Computed values

Y4As3Te in P63/mmc, No. 194, substitutional I impurity at the Te site, sublattice concentration 1/6
functional: BEEF-vdW
DOS near EF (about ±0.4 eV): 0.300 states/eV per atom